Calculated properties

SrSi$_{2}$ (space group P4$_{1}$32, No. 213), neutral Sr vacancy ($\mathrm{V_{Sr}}$), cell size N$_{atoms}$ = 24
functional: DFT-LDA
calculated highest occupied to lowest unoccupied eigenvalue gap: 0.000 eV

SnSi$_{7}$C$_{8}$ (space group Pm, No. 6)
functional: GFN1-xTB (tight binding)
calculated width of the largest electronic gap close to E$_{F}$: 2.164 eV
calculated highest occupied to lowest unoccupied eigenvalue gap: 2.164 eV

PbSbO2Cl (space group Cmcm)
functional: HSE06 hybrid DFT
calculated smallest valence-to-conduction band gap at the same k-point: 2.864 eV

InAlN$_{2}$ (space group R3m, No. 160)
functional: HSE06@PBE
calculated bandgap energy: 1.77 eV
observed: Al0.5In0.5N (alloy, wurtzite, P63mc): optical gap = 2.56 eV (film, sputtered on sapphire, degenerate n-type 10^20-10^21 cm-3, Burstein-Moss shifted)

YCl (space group R-3m, No. 166)
functional: vdW-DF-C09
calculated bandgap energy: 0.00 eV

VO$_{2}$(B), (001) face, 12.3 Å thick film
functional: DFT (PBE)
average nearest-neighbour interatomic distance: 1.810 Å
film thickness t from the outermost nuclear positions: 10.54 Å
separation of the closest pair of atoms: 1.677 Å

TiVSi$_{4}$ (space group C2, No. 5), Zr substituting for Ti ($\mathrm{Zr_{Ti}}$), substituted fraction x = 1/6
functional: DFT-LDA
density of states within about 0.4 eV of the Fermi energy: 0.497 states/eV per atom

CdAl$_{2}$ (space group Immm, No. 71)
functional: DFT (PBEsol)
cell volume per atom: 18.3 Å³ per atom

(100) TiGeSb surface (space group P4/nmm, No. 129), 9.2 Å thick film
functional: DFT-LDA
density of states within about 0.2 eV of the Fermi energy: 0.711 states/eV per atom

ZnTiAs$_{2}$S$_{8}$ (space group C2, No. 5), 2D sheet, 1-layer-thick film
functional: rev-vdW-DF2
formation energy from the elements: -0.40 eV/atom

LiSc (space group C2/m, No. 12)
functional: DFT (PBEsol)
average distance d$_{avg}$ from Sc to the 12 nearest atoms: 3.148 Å
average distance d$_{avg}$ from Li to the 12 nearest atoms: 3.091 Å

(110) chalcopyrite CuInSe$_{2}$ surface (space group I-42d, No. 122), 6.2 Å thick film
functional: DFT (PBE)
calculated smallest valence-to-conduction band gap at the same k-point: 0.931 eV
observed: CuInSe2 (chalcopyrite, I-42d): band gap = 1.05 eV (p-type)